First-principles data

Within DFT (r2SCAN), NaAsTeO6 [P-31c, #163] is found to have an E above hull of 0.0 meV atom⁻¹, a cohesive energy of 3.97 eV per atom, a crystal density of 4.78 g/cm^3 and a formation enthalpy with spin-orbit coupling of -1.376 eV per atom.
Ba2Ag3AuIn4 [P-4m2, #115] was studied in DFT (r2SCAN), where its Ba 5d projected DOS at the Fermi level (states/eV per Ba atom) equals 0.73, its Ag 4d projected DOS at the Fermi level (states/eV per Ag atom) equals 0.061, its Au 5d projected DOS at the Fermi level (states/eV per Au atom) equals 0.099, its In 5s projected DOS at the Fermi level (states/eV per In atom) equals 0.052 and its In 5p projected DOS at the Fermi level (states/eV per In atom) equals 0.80.
SrLaMn2O6 [Imm2] was studied in r2SCAN+U, where its magnetic polarization J equals 0.71 T and its spin polarization P at the Fermi energy equals 100 %.
PdZn5 [Pmmn, #59] was studied in DFT (r2SCAN), where its Pd 4d projected DOS at the Fermi level (states/eV per Pd atom) equals 0.11 and its Zn 3d projected DOS at the Fermi level (states/eV per Zn atom) equals 0.005.